Computed values

## niobium monocarbide (NbC) (#225), vacancy-mediated nickel diffusion, on Nb's site, paired with a vacancy of Nb
r²SCAN results
Bader atomic charge of nickel in the transition-state configuration: 0.40 e
magnetic moment of Ni at the transition state: 0 μB
V_rel (saddle point): 2.6 Å^3
minimum Ni-C distance at the transition state: 1.89 Å

## bare Ni(111) surface, surface Ni atom (bonded to 9 Ni, and to O of the adsorbate; level with the adsorbate-free surface's top heavy atom; one of 3 alike) beside reacted MoO2Cl2 (split into ClMoO2 (on Ni) and Cl (on Ni)), coverage 1.20 per nm²
r²SCAN on r²SCAN+rVV10 geometries results
remark: other products may be lower
Q_Bader of Ni (ground state): 0.12 e
final-state Bader charge of Ni, including the core-hole charge: 0.26 e
ground-state μ_spin(Ni): 0.68 μB
on-site spin magnetic moment μ_s of Ni (XPS final state, with core hole): -0.04 μB
full span of initial-state Ni 2p3/2 XPS shifts within the set of like atoms (highest − lowest): 0.13 eV

## ruthenium monosilicide (RuSi) (#221), nickel interstitial defect (Ni_i)
r²SCAN results
Ni Bader charge: -1.01 e
magnetic moment on the Ni atom: 0 μB
V_rel: 20.5 Å^3
d_min(Ni-Si): 2.02 Å
d_min(Ni-Ru): 2.11 Å